rev-vdW-DF2 predicts that the In_n cluster (n = 4) on a clean wurtzite ZnO(10-10) slab (most favorable adsorption geometry found, cluster unreacted with the surface) (remark: the same calculation in r2SCAN+rVV10 missed its lab check) has a binding energy per atom relative to isolated adatoms (positive = bound) of -0.15 eV, an E<sub>b</sub>/n relative to isolated gas-phase atoms (positive = bound) of 2.26 eV and an E_2 + E_2 − E<sub>N</sub> (adsorbed clusters, N the total number of atoms) of 0.57 eV.
rev-vdW-DF2 gives a 4-atom Bi cluster on CH<sub>3</sub>-terminated Si(111), with one CH<sub>3</sub> per top-layer Si atom (most favorable adsorption geometry found, cluster unreacted with the surface) (remark: the same calculation in r2SCAN+rVV10 missed its lab check) a binding energy per atom relative to isolated adatoms (positive = bound) of 2.18 eV, an E_(N−1) + E<sub>1</sub> − E<sub>N</sub> (adsorbed clusters and isolated adatom) of 3.63 eV, an E<sub>b</sub>/n relative to isolated gas-phase atoms (positive = bound) of 2.34 eV and an E_2 + E_2 − E<sub>N</sub> (adsorbed clusters, N the total number of atoms) of 2.96 eV.
GGA-PBEsol gives a 2-atom manganese cluster on the bare (0001) face of β-Si<sub>3</sub>N<sub>4</sub> (most favorable adsorption geometry found, cluster unreacted with the surface) (remark: the same calculation in r2SCAN+rVV10 missed its lab check; the flat form may be barely stable, or a saddle; the surface is metastable, as it has a lower form) a binding energy per atom relative to isolated adatoms (positive = bound) of -0.43 eV, an E_(N−1) + E<sub>1</sub> − E<sub>N</sub> (adsorbed clusters and isolated adatom) of -0.85 eV and an E<sub>b</sub>/n relative to isolated gas-phase atoms (positive = bound) of 4.36 eV.
rev-vdW-DF2 gives Pt_2 cluster on monolayer MoTe<sub>2</sub> (most favorable adsorption geometry found, cluster unreacted with the surface) (remark: the same calculation in r2SCAN+rVV10 missed its lab check) a binding energy per atom relative to isolated adatoms (positive = bound) of -0.01 eV, an E_(N−1) + E<sub>1</sub> − E<sub>N</sub> (adsorbed clusters and isolated adatom) of -0.02 eV and a formation energy per atom with respect to bulk metal of 2.40 eV.
r²SCAN+rVV10 predicts that Nb_6/GaAs(110) (clean surface) (most favorable adsorption geometry found, cluster unreacted with the surface) (remark: this method missed its lab check; an atom lies within the surface; a larger cell may hold a lower, longer shape; rests on an intact structure that is metastable against reacting with the surface) has a binding energy per atom relative to isolated adatoms (positive = bound) of 1.06 eV, an E_(N−1) + E<sub>1</sub> − E<sub>N</sub> (adsorbed clusters and isolated adatom) of 0.93 eV, a formation energy per atom with respect to bulk metal of 1.43 eV, an E<sub>b</sub>/n relative to isolated gas-phase atoms (positive = bound) of 5.33 eV, an E_4 + E_2 − E<sub>N</sub> (adsorbed clusters, N the total number of atoms) of 1.99 eV and an E_3 + E_3 − E<sub>N</sub> (adsorbed clusters, N the total number of atoms) of -0.76 eV.
rev-vdW-DF2 gives a 4-atom Ag cluster on α-cristobalite SiO2(101) with 2.4 OSiMe3 and 2.4 OH per nm² (lowest form found, unreacted with the surface) (remark: the same calculation in r2SCAN+rVV10 missed its lab check; an atom lies within the surface; may include a change of the surface itself; a cluster changed between flat and heaped in this method; the flat form isn't level) a binding energy per atom relative to isolated adatoms (positive = bound) of 1.10 eV and an E_(N−1) + E<sub>1</sub> − E<sub>N</sub> (adsorbed clusters and isolated adatom) of 1.79 eV.
RPBE predicts that Fe_5/RuO<sub>2</sub>(110) (clean surface) (most favorable adsorption geometry found, cluster unreacted with the surface) (remark: the same calculation in r2SCAN+rVV10 missed its lab check; rests on an intact structure that is metastable against reacting with the surface; the slab's magnetism may be an artefact) has a binding energy per atom relative to isolated adatoms (positive = bound) of 0.20 eV, an E_(N−1) + E<sub>1</sub> − E<sub>N</sub> (adsorbed clusters and isolated adatom) of 0.31 eV, a formation energy per atom with respect to bulk metal of 0.74 eV, an E<sub>b</sub>/n relative to isolated gas-phase atoms (positive = bound) of 3.54 eV and an E_3 + E_2 − E<sub>N</sub> (adsorbed clusters, N the total number of atoms) of 0.81 eV.
RPBE gives 3-atom Re cluster on the Cu(111) surface (most favorable adsorption geometry found, cluster unreacted with the surface) (remark: the same calculation in r2SCAN+rVV10 missed its lab check) a binding energy per atom relative to isolated adatoms (positive = bound) of 1.92 eV, an E_(N−1) + E<sub>1</sub> − E<sub>N</sub> (adsorbed clusters and isolated adatom) of 3.05 eV, a formation energy per atom with respect to bulk metal of 2.84 eV and an E<sub>b</sub>/n relative to isolated gas-phase atoms (positive = bound) of 4.21 eV.